## Bi2Ge4Se7 [R-3m]
r2SCAN+D4 results
modulus of rigidity (G): 18 GPa
Young's modulus of elasticity: 45 GPa

## BeB2Se4 [I-4]
r2SCAN+rVV10 results
modulus of rigidity (G): 63 GPa
Young's modulus of elasticity: 151 GPa

## ordered Lu5BiPtSn3.5Ge1.5O21 [P-3m1]
DFT-r2SCAN results
modulus of rigidity (G): 105 GPa
Young's modulus of elasticity: 268 GPa

## SnZr2O2 [I4/mmm]
DFT-r2SCAN results
modulus of rigidity (G): 45 GPa
Young's modulus of elasticity: 122 GPa

## Ti3MgN4 [Pm-3m]
DFT-r2SCAN results
modulus of rigidity (G): 207 GPa
Young's modulus of elasticity: 495 GPa

## CsZnVO4·H2O [P1]
DFT-r2SCAN results
modulus of rigidity (G): 21 GPa
Young's modulus of elasticity: 55 GPa

## VHfO4 [P2_1/c]
r2SCAN+U results
modulus of rigidity (G): 71 GPa
Young's modulus of elasticity: 178 GPa

## GaZnAuLi3As3 [C222_1]
DFT-r2SCAN results
modulus of rigidity (G): 41 GPa
Young's modulus of elasticity: 102 GPa

## TaHfSi [P4/nmm]
DFT-r2SCAN results
modulus of rigidity (G): 65 GPa
Young's modulus of elasticity: 174 GPa

## ScB4 [P4/mbm]
DFT-r2SCAN results
modulus of rigidity (G): 106 GPa
Young's modulus of elasticity: 266 GPa

## GaMnCsF7 [C2]
r2SCAN+U results
modulus of rigidity (G): 29 GPa
Young's modulus of elasticity: 72 GPa

## NbNaS2 [P6_3/mmc]
r2SCAN+rVV10 results
modulus of rigidity (G): 57 GPa
Young's modulus of elasticity: 140 GPa

## Ni4Pr8O17 [C2]
DFT-r2SCAN results
modulus of rigidity (G): 73 GPa
Young's modulus of elasticity: 192 GPa

## Ge31Si [I-43m]
DFT-r2SCAN results
modulus of rigidity (G): 56 GPa
Young's modulus of elasticity: 133 GPa

## Al3Ru6Fe2Li [Immm]
DFT-r2SCAN results
modulus of rigidity (G): 102 GPa
Young's modulus of elasticity: 263 GPa

## Al3CrO6 [R3]
r2SCAN+U results
modulus of rigidity (G): 152 GPa
Young's modulus of elasticity: 379 GPa